DFT results

Ba5CaGa2O2 [I4/mmm] by r²SCAN+D4 (remark: doubtful: the cell and its end members may not have kept one structure) => formation energy referenced to the Pm3̄m phases of Ca₃GaO and Ba₃GaO 23.14 meV/atom